[PBEsol] MgCdZn2Te4 (I-4m2): formation energy per atom = -0.32 eV atom⁻¹
[SCAN] ScInPo2 (P-3m1): formation energy per atom = -0.61 eV atom⁻¹
[rSCAN] Ni3AuSn2 (P3m1, trigonal) (remark: doubtful: it includes the strain energy of another functional's geometry): formation energy per atom = -0.11 eV atom⁻¹
[PET-OMat-S (machine-learned potential)] Co7Pd2 (P-62m, hexagonal): formation energy per atom = 0.11 eV atom⁻¹
[r²SCAN] ordered Cd0.5Mg0.5Se0.25Te0.75 (P3m1, trigonal): formation energy per atom = -0.87 eV atom⁻¹
[rev-vdW-DF2] WReS2Se2 (P-6m2, hexagonal): formation energy per atom = -0.46 eV atom⁻¹
[PBEsol] CuAsTe3 (Cmc21, orthorhombic): formation energy per atom = 0.04 eV atom⁻¹
[mBEEF] Ca2RuPtO6 (C2/m, monoclinic): formation energy per atom = -1.93 eV atom⁻¹
[PBEsol] ordered Sr2Li2As0.5P0.5Bi (P-6m2, hexagonal): formation energy per atom = -0.90 eV atom⁻¹
[SCAN+rVV10] K2MgZrSe3S (P1, triclinic) (remark: doubtful: it includes the strain energy of another functional's geometry): formation energy per atom = -1.58 eV atom⁻¹
[MACE-MPA-0 (machine-learned potential)] Sn2CoN2 (I4/mmm, tetragonal) (remark: doubtful: it relaxed to a cell whose proportions differ from the given one's by over 8%): formation energy per atom = 0.41 eV atom⁻¹
[HSE06] Ga7P6Sb (R3m, rhombohedral) (remark: doubtful: it includes the strain energy of another functional's geometry): formation energy per atom = -0.43 eV atom⁻¹
[r²SCAN+SOC] AgCu2In4 (R-3m, rhombohedral): formation energy per atom = -0.03 eV atom⁻¹
[PBEsol] Ta5Ga2C3 (R-3m, rhombohedral): formation energy per atom = -0.61 eV atom⁻¹
[r²SCAN] TiCrAlC (P-3m1, trigonal): formation energy per atom = -0.43 eV atom⁻¹
[r²SCAN+D3(BJ)] InLaS2 (R-3m) (remark: doubtful: it includes the strain energy of another functional's geometry): formation energy per atom = -0.95 eV atom⁻¹